DFT results

* bare Cu(111) vs. methylated amorphous SiO2 standing in for SiOCH, σ(Si-CH3) = 2.8 nm⁻², σ(OH) = 1.4 nm⁻², initial uptake of bis(cyclopentadienyl)cobalt after the inhibitor acetic acid (100 Pa; a layer with a one-molecule gap in each cell wherever it stays, which leaves SiOCH with none), at 10 Pa precursor: transition-state theory on r2SCAN+rVV10 (no better than guessing on published processes) (remark: this method missed its lab check on sticking probabilities; first steps on ideal surfaces, not a film's selectivity; one patch of a glass that a learned potential made; the slab may have a lower form; this approach missed its lab check on selectivity; uptake on Cu(111) is rough) log10(R_Cu(111)/R_SiOCH) for uptake at 150 °C -7.2, log10(R_Cu(111)/R_SiOCH) for uptake at 250 °C -6.0, log10(R_Cu(111)/R_SiOCH) for uptake at 350 °C -5.2